Crystal, Symmetry, Case, Method, Remark, Result
amorphous InGaZnO4 quenched at 270 K/ps, -, "O atom (neighbours Ga at 1.83 Å (which has 4 O), Zn at 1.83 Å (3 O), Zn at 1.94 Å (4 O); 2.72 Å from the defect) at an O vacancy holding one H (charge -1; as H on metal; the missing O was bonded to 1 In, 1 Ga and 2 Zn; nearest metals Ga at 1.9 Å, Zn at 2.4 Å, Zn at 2.5 Å, In at 2.9 Å and Ga at 3.4 Å)", r2SCAN ΔSCF, "not checked against measurements; a learned potential made the glass; it may ionize in a larger cell; metals trap two of the electrons, and in HSE06 such forms are almost never as stable as charge +1; without the cell's charged background, about 0.2 eV higher per unit of positive charge", O 1s core-level binding energy shift relative to the O average in the defect-free film 0.46 eV
clean NiAl(110) slab, -, "surface Ni atom (bonded to 6 Al and 4 Ni, and to Si and I of the adsorbate; level with the adsorbate-free surface's top heavy atom; one of 2 alike) beside intact adsorbed SiH2I2, 1.08 nm⁻² coverage", r2SCAN ΔSCF on r2SCAN+rVV10 geometries, "its lab check passed, but had no case like this; partly dissociated, with a bond stretched by over 18%", "Ni 2p3/2 BE (vs. EF, one-point calibration to experiment) 853.07 eV; EB(Ni 2p3/2) − EB(substrate Ni 2p3/2) 0.20 eV; ΔBE_initial(Ni 2p3/2) vs. substrate peak 0.14 eV; final-state component of the Ni 2p3/2 CLS (referenced to the substrate line) 0.06 eV"
a-In–Ga–Zn–O with cation ratio In:Ga:Zn = 2:1:1, -, "O atom (bonded to 3 In; 3.77 Å from the defect) at interstitial H (charge +1; as a hydroxyl; nearest metals In at 2.7 Å, In at 2.7 Å, In at 2.8 Å, In at 3.2 Å and Ga at 3.4 Å)", LAK on r2SCAN geometries, such values missed their lab check; a learned potential made the glass, ¹⁷O C_Q 5.10 MHz
cubic TiC, Fm-3m, "randomly distributed N_C substitutional defects, c = 5.8/100 per lattice site, or 12% relative to C sites only", r2SCAN on PBEsol geometries, -, approx. Ti share of PDOS(EF) 74 %; approx. C share of PDOS(EF) 24 %; approx. N share of PDOS(EF) 3 %
organosilicate glass (SiCOH) with one methyl group to three Si (modelled as Si30C10O55H30), -, "reaction Si-O + NH3 → Si-NH2 + H-O of one molecule with one Si-O bond, at one 1.62 Å bond picked as typical, with the attacked Si bonded to 4 O, and the leaving O to 2 Si at an angle of 137° to the bond", r2SCAN on r2SCAN+rVV10 geometries, the same calculation in r2SCAN+rVV10 missed its lab check on reaction energies; the glass is a bond-switching model, "ΔE_rxn (vs. free molecule + empty glass, negative = favourable) 1.40 eV"
gaseous PH2(OiPr), -, -, PBE0-D3(BJ), -, dipole moment 2.03 D; ε_HOMO -7.35 eV; computed HOMO–LUMO gap 7.05 eV; zero-point vibrational correction 305.4 kJ/mol; entropy at 298 K and standard pressure 346 J/(mol K); harmonic frequency of the strongest IR band 973 cm⁻¹
4-atom Al cluster on bare β-Si3N4(0001), -, unreacted on the surface, HSE06+D3(BJ)//r2SCAN+rVV10, "the same calculation in r2SCAN+rVV10 missed its lab check; the surface is metastable, as it has a lower form", energy of the heaped or upright form less the flat-lying form 0.40 eV
tetragonal-phase (P4mm) PbTiO3(001) with RuO2-terminated SrRuO3(001) top and bottom contacts shorted together, -, "17 cation planes thick, ending in PbO, cubic perovskite SrRuO3 strained to fit the film, abrupt single-domain model, with Sr in place of all the outermost cations at its top interface, polarized away from the top interface", PBEsol on r2SCAN+rVV10 geometries, "not checked against measurements; sensitive to spin; a band edge is near the Fermi level in r2SCAN+rVV10, so carriers may spill into the film", out-of-plane internal field E_int in the film (positive if parallel to the polarization) -4.1 MV/cm